With PBEsol, we obtain for L12 MnNi3 (Pm-3m) a DOS near E_F (about ±0.4 eV) of 1.147 states/eV per atom, a DOS spin polarization near E_F of 18.48 %, a Voigt–Reuss–Hill shear modulus of 104.0 GPa, an E_Hill of 266.2 GPa, an elastic stiffness constant C11 of 284.6 GPa and an elastic stiffness constant C12 of 160.5 GPa.
With optB88-vdW, we obtain for Ce substituting for Ta in α-Ta2C (P-3m1) (1 in 18) a DOS near E_F (about ±0.4 eV) of 0.427 states/eV per atom.
With r2SCAN+D3(BJ), we obtain for the neutral Cu interstitial in barium scandium oxide (Ba2Sc2O5) (Ima2) (cell size N_atoms = 36) a computed max. energy gap near E_F of 1.373 eV and a computed energy gap between occupied and unoccupied states of 0.862 eV.
With PBEsol, we obtain for a (11-20) slab of YNi4GaAl2 intermetallic (R-3m) (d_slab = 4.0 Å) a DOS near E_F (about ±0.2 eV) of 0.745 states/eV per atom.
With PBEsol, we obtain for Co-site Mo in inverse Heusler Mn2CoGe (1 of 8 replaced) (remark: doubtful) a unit cell dimension a of 5.682 Å, a doped-site bond distance d_avg, averaged over the 8 nearest neighbours of 2.518 Å and a relative change in volume per atom of 1.827 %.
Calculations on a (10-10) slab of gold tin antimonide (AuSn2Sb) (R-3m) (d_slab = 7.3 Å) with HSEsol yield a work function of 4.40 eV.
With HSEsol, we obtain for ordered Mg0.5Zn0.5Pd (I4/mmm) a DOS near E_F (about ±0.4 eV) of 0.214 states/eV per atom.
Calculations on In substituting for Al in Au7Al3 (P63mc) (1 in 12) with r2SCAN yield a substitution energy of 0.53 eV.
Calculations on Al-site Zn in Hf3Rh2CuGaAl2 (Cm) (1 of 6 replaced) with r2SCAN+SOC (remark: doubtful: the average over energy may be far from the value at the Fermi level itself, and can even change the other way) yield a DOS near E_F (about ±0.4 eV) of 0.343 states/eV per atom.
Calculations on VRu3 intermetallic (P63/mmc) with PET-OMat-S (machine-learned potential) yield an atomic volume of 13.7 Å^3/atom.
With HSE12s, we obtain for ordered Zr0.5Ti0.5B2 (11-20) (P6/mmm) (d_slab = 9.3 Å) a computed band gap of 0.00 eV.
Calculations on strontium palladium antimonide (SrPd6Sb4) (P-6m2) with PBEsol yield a DOS near E_F (about ±0.4 eV) of 0.455 states/eV per atom.